Computed values

According to r²SCAN+rVV10, orthorhombic Sr$_{2}$ZnAs$_{2}$ [Cmc2$_{1}$] (at 300 kelvin) has a cubic forces at classical thermal displacements percent of harmonic of 18, a four phonon percent of heat carrying phonons scattering of 10 and a tunnelling percent of conductivity of 12.
At the DFT-r2SCAN level, spinel magnesium scandium sulfide (at 600 kelvin) shows a cubic forces at classical thermal displacements percent of harmonic of 26, a four phonon percent of heat carrying phonons scattering of 11 and a tunnelling percent of conductivity of 10.
According to DFT-r2SCAN, HP2-silicon disulfide (at 600 kelvin) has a cubic forces at classical thermal displacements percent of harmonic of 20, a four phonon percent of heat carrying phonons scattering of 17 and a tunnelling percent of conductivity of 19.
At the DFT-r2SCAN level, hexagonal molybdenum mononitride [P6$_{3}$/mmc] (at 600 kelvin) shows a cubic forces at classical thermal displacements percent of harmonic of 20, a four phonon percent of heat carrying phonons scattering of 18 and a tunnelling percent of conductivity of 3.
According to r²SCAN+rVV10, tetragonal CuMn$_{2}$InSe$_{4}$ [I$\bar{4}$2m] (at 300 kelvin) has a cubic forces at classical thermal displacements percent of harmonic of 23, a four phonon percent of heat carrying phonons scattering of 21 and a tunnelling percent of conductivity of 2.
According to r²SCAN+rVV10, orthorhombic ordered Sr$_{0.75}$Ca$_{0.25}$Te [Cmmm] (at 300 kelvin) has a cubic forces at classical thermal displacements percent of harmonic of 20, a four phonon percent of heat carrying phonons scattering of 12 and a tunnelling percent of conductivity of 2.
According to DFT-r2SCAN, monoclinic KLiSi$_{2}$O$_{5}$ [P2$_{1}$] (at 600 kelvin) has a cubic forces at classical thermal displacements percent of harmonic of 20, a four phonon percent of heat carrying phonons scattering of 30 and a tunnelling percent of conductivity of 47.
At the r²SCAN+rVV10 level, orthorhombic ordered Mg$_{0.5}$Zn$_{0.5}$Te [Pmn2$_{1}$] (at 300 kelvin) shows a cubic forces at classical thermal displacements percent of harmonic of 23, a four phonon percent of heat carrying phonons scattering of 19 and a tunnelling percent of conductivity of 1.
At the r²SCAN+rVV10 level, monoclinic Sr$_{4}$PBr$_{5}$ [C2/m] (at 300 kelvin) shows a cubic forces at classical thermal displacements percent of harmonic of 24, a four phonon percent of heat carrying phonons scattering of 19 and a tunnelling percent of conductivity of 9.
At the r²SCAN+rVV10 level, tetragonal ZnIn$_{2}$SnSb$_{4}$ [I$\bar{4}$2m] (at 300 kelvin) shows a cubic forces at classical thermal displacements percent of harmonic of 19, a four phonon percent of heat carrying phonons scattering of 20 and a tunnelling percent of conductivity of 1.
At the r²SCAN+U level, rhombohedral MgNi$_{4}$O$_{8}$ [R$\bar{3}$m] (at 600 kelvin) shows a cubic forces at classical thermal displacements percent of harmonic of 18, a four phonon percent of heat carrying phonons scattering of 6 and a tunnelling percent of conductivity of 4.
According to DFT-r2SCAN, orthorhombic SrAlH$_{5}$ [Pbcm] (at 600 kelvin) has a cubic forces at classical thermal displacements percent of harmonic of 28, a four phonon percent of heat carrying phonons scattering of 16 and a tunnelling percent of conductivity of 25.
According to DFT-r2SCAN, D022 tantalum trialuminide (at 600 kelvin) has a cubic forces at classical thermal displacements percent of harmonic of 16, a four phonon percent of heat carrying phonons scattering of 9 and a tunnelling percent of conductivity of 2.
According to DFT-r2SCAN, tetragonal Zr$_{2}$RuPtBi$_{2}$ [I$\bar{4}$2d] (at 300 kelvin) has a cubic forces at classical thermal displacements percent of harmonic of 14, a four phonon percent of heat carrying phonons scattering of 3 and a tunnelling percent of conductivity of 2.
At the DFT-r2SCAN level, monoclinic antimony(V) oxide [C2/c] (at 300 kelvin) shows a cubic forces at classical thermal displacements percent of harmonic of 14, a four phonon percent of heat carrying phonons scattering of 3 and a tunnelling percent of conductivity of 2.
According to DFT-r2SCAN, monoclinic HfTaO$_{3}$N [P2$_{1}$] (at 300 kelvin) has a cubic forces at classical thermal displacements percent of harmonic of 12, a four phonon percent of heat carrying phonons scattering of 3 and a tunnelling percent of conductivity of 2.
According to r²SCAN+U, rhombohedral BaBi$_{3}$Fe$_{3}$TiO$_{12}$ [R3] (at 300 kelvin) has a cubic forces at classical thermal displacements percent of harmonic of 15, a four phonon percent of heat carrying phonons scattering of 26 and a tunnelling percent of conductivity of 33.
At the DFT-r2SCAN level, monoclinic CaMgF$_{4}$ [C2/c] (at 300 kelvin) shows a cubic forces at classical thermal displacements percent of harmonic of 19, a four phonon percent of heat carrying phonons scattering of 8 and a tunnelling percent of conductivity of 16.
At the DFT-r2SCAN level, orthorhombic Na$_{2}$ZnSi$_{2}$O$_{6}$ [Fdd2] (at 600 kelvin) shows a cubic forces at classical thermal displacements percent of harmonic of 23, a four phonon percent of heat carrying phonons scattering of 28 and a tunnelling percent of conductivity of 46.
According to r²SCAN+rVV10, tetragonal In$_{2}$SnTe [I$\bar{4}$2d] (at 300 kelvin) has a cubic forces at classical thermal displacements percent of harmonic of 21, a four phonon percent of heat carrying phonons scattering of 22 and a tunnelling percent of conductivity of 2.
According to r²SCAN+U, trigonal TiNiTeO6 [P-31c, no. 163] (300 K) has a cubic forces at classical thermal displacements percent of harmonic of 13, a four phonon percent of heat carrying phonons scattering of 5 and a tunnelling percent of conductivity of 4.
According to DFT-r2SCAN, trigonal zinc sulphide [P3m1] (at 600 kelvin) has a cubic forces at classical thermal displacements percent of harmonic of 28, a four phonon percent of heat carrying phonons scattering of 30 and a tunnelling percent of conductivity of 6.
According to r²SCAN+U, NiCoMnF6 [P42nm] (at 300 K) has a cubic forces at classical thermal displacements percent of harmonic of 23, a four phonon percent of heat carrying phonons scattering of 11 and a tunnelling percent of conductivity of 9.
According to DFT-r2SCAN, triclinic CuSnF$_{6}$ [P$\bar{1}$] (at 300 kelvin) has a cubic forces at classical thermal displacements percent of harmonic of 20, a four phonon percent of heat carrying phonons scattering of 12 and a tunnelling percent of conductivity of 9.